{"compound": "KAgMnS2", "space_group": "I-4m2", "method": "PET-OMat-S (machine-learned potential)", "remark": "not the ground state", "elastic constant C44 [GPa]": 2.27, "Poisson's ratio (Hill average)": 0.374, "longitudinal speed of sound in a polycrystal [km/s]": 3.186, "transverse speed of sound in a polycrystal [km/s]": 1.430, "elastic Debye temperature [K]": 167.7}
{"compound": "3C-SiC", "space_group": "F-43m", "method": "PBEsol", "elastic constant C44 [GPa]": 243.6, "Poisson's ratio (Hill average)": 0.171, "Vickers hardness (empirical estimate) [GPa]": 28.26, "longitudinal speed of sound in a polycrystal [km/s]": 12.10, "transverse speed of sound in a polycrystal [km/s]": 7.623, "elastic Debye temperature [K]": 1147, "experiment": "C44 256 GPa (β, single crystal, 298 K), Poisson's ratio 0.14 (3C (β)), Vickers hardness 2500 kgf/mm² (β, pressureless-sintered dense commercial ceramic), longitudinal speed of sound 11.2 km/s (cubic), Debye temperature 1200 K (3C, 300 K); SiC (phase not stated): transverse speed of sound 7640 m/s (ceramic, density 3.1 g/cm3, acoustic microscopy pulse echo)"}
{"compound": "CuPt-ordered GaInSb2", "method": "PBEsol", "elastic constant C44 [GPa]": 21.65, "Poisson's ratio (Hill average)": 0.283, "Vickers hardness (empirical estimate) [GPa]": 3.547, "longitudinal speed of sound in a polycrystal [km/s]": 3.713, "transverse speed of sound in a polycrystal [km/s]": 2.044, "elastic Debye temperature [K]": 214.5}
{"compound": "VW3CN3", "space_group": "P3m1", "method": "PET-MAD-S 1.6 (machine-learned potential)", "elastic constant C44 [GPa]": 132.0, "Poisson's ratio (Hill average)": 0.279, "longitudinal speed of sound in a polycrystal [km/s]": 6.215, "transverse speed of sound in a polycrystal [km/s]": 3.440, "elastic Debye temperature [K]": 531.5}